Computed values

We ran r2SCAN+U on MnScPaO6 (P312) and found that its V_zz at the Mn nucleus is -0.30 ×10²¹ V/m², its electric field gradient asymmetry η at the manganese nucleus is 0.00, its absolute value of eQV_zz/h at the manganese nucleus is 2.37 MHz, its highest-frequency Mn NQR line is 0.712 MHz, its V_zz at the Sc nucleus is 2.19 ×10²¹ V/m² and its electric field gradient asymmetry η at the scandium nucleus is 0.00. We ran r²SCAN on Ca3Pd7Ga4 (C2/m) and found that its bulk resistivity times mean free path along the axis where the product is largest is 45.2 ×10⁻¹⁶ Ω m².